DFT results

Na3TmTl4 (I-4m2); r²SCAN; volume: 25.7 Å³ per atom
Zn2NF (I-42d, No. 122); r2SCAN+rVV10; density: 5.23 g/cm³; energy above competing phases: 21 meV/atom; cohesive energy: 3.27 eV/atom
ScSiTe3 (R-3, No. 148); r2SCAN+D4; mean electron effective mass: 0.79 electron masses
MgHg2Se3 (P3m1, No. 156); HSE06; calculated least direct gap: 0.56 eV